Computed values

According to HSE06, V5Fe (space group Cmmm) has a volume of 12.3 Å³ per atom.

At the HSE06 level, SnSiO4 (space group I-4) (+3% biaxial strain in the (001) plane) shows a strain normal to the (001) plane of -2.280 %.

According to r²SCAN, Ba2Cu2SSe2 (space group C2/m) (remark: doubtful) has a mean electron effective mass of 0.38 electron masses.

At the PBEsol level, BeCuInSe3 (space group Cm) (on the lattice of BeCuGaSe3) shows a calculated smallest direct gap of 0.569 eV.